Al,W:HfO<sub>2</sub>, orthorhombic Pbcn, 12.5% Al + 6.25% W on cation sites, fully relaxed Hf<sub>26</sub>Al<sub>4</sub>W<sub>2</sub>O<sub>64</sub> supercell, one special quasi-random structure / GGA-PBEsol (remark: not checked against measurements) / energy above the polar orthorhombic phase (Pca2_1) -22.2 meV per formula unit
Eu:HfO<sub>2</sub> in the antipolar Pbca phase, 12.5 cation% Eu, with compensating V_O on 3.12% of O sites, fully relaxed Hf<sub>28</sub>Eu<sub>4</sub>O<sub>62</sub> supercell, one special quasi-random structure / r²SCAN (remark: not checked against measurements) / energy above the polar orthorhombic phase (Pca2_1) -1.7 meV per formula unit